Simulation summary

| Compound | Space group | System | Method | Remark | Displacement of As from the lattice site [Å] |
|---|---|---|---|---|---|
| rhombohedral ZnInGaO4 | No. 160 | As_Ga, ordered host, defect in charge state +2 | DFT-r2SCAN | - | 0.01 |
| wurtzite AlN | No. 186 | As_Al, charge-neutral | DFT-r2SCAN | - | 0.03 |
| wurtzite GaN | - | As_N, charge state +1, 1 unpaired electron | DFT-r2SCAN | rough, as its electronic state depends on the k-points | 0.06 |